[PET-OMAD, quasi-harmonic to first order (on a structure that the potential relaxed and DFT didn't)] LiSrP [P63/mmc]: direction-averaged linear CTE at 300 K (MLIP) = 13.2 ×10⁻⁶ K⁻¹, Grüneisen parameter γ at 300 K (MLIP) = 0.97, linear thermal expansion coefficient along the a axis at 300 K from a machine-learning potential = 25.4 ×10⁻⁶ K⁻¹, MLIP-predicted axial thermal expansion coefficient α_b at 300 K = 25.4 ×10⁻⁶ K⁻¹, axial thermal expansivity (1/c)(dc/dT) at 300 K from an ML potential = -11.2 ×10⁻⁶ K⁻¹
[a learned potential, quasi-harmonic to first order, on a structure that the potential relaxed and DFT didn't] orthorhombic AlPd2 [Pnma, No. 62]: direction-averaged linear CTE at 300 K (MLIP) = 10.7 ×10⁻⁶ K⁻¹, mean linear thermal expansion coefficient from 300 to 1000 K predicted by a machine-learning potential = 11.3 ×10⁻⁶ K⁻¹, Grüneisen parameter γ at 300 K (MLIP) = 2.07, MLIP-predicted isochoric thermal pressure coefficient at 300 K = 5.64 MPa/K, linear thermal expansion coefficient along the a axis at 300 K from a machine-learning potential = 12.0 ×10⁻⁶ K⁻¹, MLIP-predicted axial thermal expansion coefficient α_b at 300 K = 9.6 ×10⁻⁶ K⁻¹
[a learned potential, quasi-harmonic to first order, on a structure that the potential relaxed and DFT didn't] cubic Ce3Te4 [I-43d, No. 220]: direction-averaged linear CTE at 300 K (MLIP) = 14.4 ×10⁻⁶ K⁻¹, mean linear thermal expansion coefficient from 300 to 1000 K predicted by a machine-learning potential = 14.6 ×10⁻⁶ K⁻¹, Grüneisen parameter γ at 300 K (MLIP) = 1.89, MLIP-predicted isochoric thermal pressure coefficient at 300 K = 2.51 MPa/K, linear thermal expansion coefficient along the a axis at 300 K from a machine-learning potential = 14.4 ×10⁻⁶ K⁻¹, MLIP-predicted axial thermal expansion coefficient α_b at 300 K = 14.4 ×10⁻⁶ K⁻¹
[a learned potential, quasi-harmonic to first order, on a structure that the potential relaxed and DFT didn't] LuNbC2 [R-3m]: direction-averaged linear CTE at 300 K (MLIP) = 7.6 ×10⁻⁶ K⁻¹, mean linear thermal expansion coefficient from 300 to 1000 K predicted by a machine-learning potential = 8.7 ×10⁻⁶ K⁻¹, Grüneisen parameter γ at 300 K (MLIP) = 2.01, MLIP-predicted isochoric thermal pressure coefficient at 300 K = 5.10 MPa/K, linear thermal expansion coefficient along the a axis at 300 K from a machine-learning potential = 7.9 ×10⁻⁶ K⁻¹, MLIP-predicted axial thermal expansion coefficient α_b at 300 K = 7.9 ×10⁻⁶ K⁻¹
[a learned potential, quasi-harmonic to first order, on a structure that the potential relaxed and DFT didn't] NbCoB3 [Cmcm]: direction-averaged linear CTE at 300 K (MLIP) = 6.0 ×10⁻⁶ K⁻¹, mean linear thermal expansion coefficient from 300 to 1000 K predicted by a machine-learning potential = 7.7 ×10⁻⁶ K⁻¹, Grüneisen parameter γ at 300 K (MLIP) = 1.60, MLIP-predicted isochoric thermal pressure coefficient at 300 K = 5.11 MPa/K, linear thermal expansion coefficient along the a axis at 300 K from a machine-learning potential = 7.4 ×10⁻⁶ K⁻¹, MLIP-predicted axial thermal expansion coefficient α_b at 300 K = 5.7 ×10⁻⁶ K⁻¹
[a learned potential, quasi-harmonic to first order, on a structure that the potential relaxed and DFT didn't] orthorhombic cobalt arsenide (CoAs) [Pnma, No. 62]: direction-averaged linear CTE at 300 K (MLIP) = 11.8 ×10⁻⁶ K⁻¹, Grüneisen parameter γ at 300 K (MLIP) = 1.87, MLIP-predicted isochoric thermal pressure coefficient at 300 K = 5.41 MPa/K, linear thermal expansion coefficient along the a axis at 300 K from a machine-learning potential = 5.3 ×10⁻⁶ K⁻¹, MLIP-predicted axial thermal expansion coefficient α_b at 300 K = 11.1 ×10⁻⁶ K⁻¹, axial thermal expansivity (1/c)(dc/dT) at 300 K from an ML potential = 19.1 ×10⁻⁶ K⁻¹
[PET-OMAD, quasi-harmonic to first order (on a structure that the potential relaxed and DFT didn't)] hexagonal TcSb [P63/mmc, No. 194]: direction-averaged linear CTE at 300 K (MLIP) = 5.6 ×10⁻⁶ K⁻¹, mean linear thermal expansion coefficient from 300 to 1000 K predicted by a machine-learning potential = 5.9 ×10⁻⁶ K⁻¹, Grüneisen parameter γ at 300 K (MLIP) = 1.26, linear thermal expansion coefficient along the a axis at 300 K from a machine-learning potential = 4.2 ×10⁻⁶ K⁻¹, MLIP-predicted axial thermal expansion coefficient α_b at 300 K = 4.2 ×10⁻⁶ K⁻¹, axial thermal expansivity (1/c)(dc/dT) at 300 K from an ML potential = 8.5 ×10⁻⁶ K⁻¹
[a learned potential, quasi-harmonic to first order, on a structure that the potential relaxed and DFT didn't] Li3CoF5 [P21]: direction-averaged linear CTE at 300 K (MLIP) = 24.3 ×10⁻⁶ K⁻¹, Grüneisen parameter γ at 300 K (MLIP) = 1.31, MLIP-predicted isochoric thermal pressure coefficient at 300 K = 4.85 MPa/K
[a learned potential, quasi-harmonic to first order, on a structure that the potential relaxed and DFT didn't] orthorhombic CoScB4 [Pbam, No. 55]: direction-averaged linear CTE at 300 K (MLIP) = 6.5 ×10⁻⁶ K⁻¹, mean linear thermal expansion coefficient from 300 to 1000 K predicted by a machine-learning potential = 8.5 ×10⁻⁶ K⁻¹, Grüneisen parameter γ at 300 K (MLIP) = 1.41, MLIP-predicted isochoric thermal pressure coefficient at 300 K = 4.29 MPa/K, linear thermal expansion coefficient along the a axis at 300 K from a machine-learning potential = 4.5 ×10⁻⁶ K⁻¹, MLIP-predicted axial thermal expansion coefficient α_b at 300 K = 4.7 ×10⁻⁶ K⁻¹
[a learned potential, quasi-harmonic to first order, on a structure that the potential relaxed and DFT didn't] rhombohedral ScLi3Te3 [R-3, No. 148]: direction-averaged linear CTE at 300 K (MLIP) = 17.9 ×10⁻⁶ K⁻¹, Grüneisen parameter γ at 300 K (MLIP) = 1.20, MLIP-predicted isochoric thermal pressure coefficient at 300 K = 1.79 MPa/K, linear thermal expansion coefficient along the a axis at 300 K from a machine-learning potential = 18.5 ×10⁻⁶ K⁻¹, MLIP-predicted axial thermal expansion coefficient α_b at 300 K = 18.5 ×10⁻⁶ K⁻¹, axial thermal expansivity (1/c)(dc/dT) at 300 K from an ML potential = 16.8 ×10⁻⁶ K⁻¹
[a learned potential, quasi-harmonic to first order, on a structure that the potential relaxed and DFT didn't] hexagonal CuNaSe [P63/mmc, No. 194]: direction-averaged linear CTE at 300 K (MLIP) = 23.9 ×10⁻⁶ K⁻¹, Grüneisen parameter γ at 300 K (MLIP) = 1.22, MLIP-predicted isochoric thermal pressure coefficient at 300 K = 2.47 MPa/K, linear thermal expansion coefficient along the a axis at 300 K from a machine-learning potential = 11.4 ×10⁻⁶ K⁻¹, MLIP-predicted axial thermal expansion coefficient α_b at 300 K = 11.4 ×10⁻⁶ K⁻¹, axial thermal expansivity (1/c)(dc/dT) at 300 K from an ML potential = 48.9 ×10⁻⁶ K⁻¹
[a learned potential, quasi-harmonic to first order, on a structure that the potential relaxed and DFT didn't] Fe3Co2B4 [Immm]: direction-averaged linear CTE at 300 K (MLIP) = 7.7 ×10⁻⁶ K⁻¹, mean linear thermal expansion coefficient from 300 to 1000 K predicted by a machine-learning potential = 9.3 ×10⁻⁶ K⁻¹, Grüneisen parameter γ at 300 K (MLIP) = 1.32, MLIP-predicted isochoric thermal pressure coefficient at 300 K = 4.72 MPa/K, linear thermal expansion coefficient along the a axis at 300 K from a machine-learning potential = 1.3 ×10⁻⁶ K⁻¹, MLIP-predicted axial thermal expansion coefficient α_b at 300 K = 7.7 ×10⁻⁶ K⁻¹